Simulation summary

- α-cristobalite SiO2(101) with 4.9 single silanols per nm², band of the antisymmetric Si-O stretch of O bonded to two Si (one mode per cell) at the reacting site before the step O-SiMe3* + SiCl4 → O-SiCl3* + SiMe3Cl (earlier: SiMe3(NMe2) binds at O-H and loses NMe2 as HNMe2), 1.6 nm² cell: DFT (PBEsol) (remark: not checked against measurements) infrared intensity (per cell, field normal to the surface) 350 km/mol